Formula	Symmetry	System	Theory	Remark	Mass-weighted displacement ΔQ between charge states +3 and +2 [amu^½ Å]	Maximum ionic displacement between the +3 and +2 charge states [angstrom]
InGaZnO4	No. 10	V_{Zn}-N_{O}, ordered cations, on the O site with 3 In + 1 Zn neighbours (mean 2.12 Å), after electron capture on the O site with 2 Ga + 2 Zn neighbours (mean 1.99 Å), spin 0 μB at +3 and 1 μB at +2	DD-r2SCAN	it has rearranged away from the named sites; the same atoms are lower as another defect; an unsure charge correction	5.24	0.41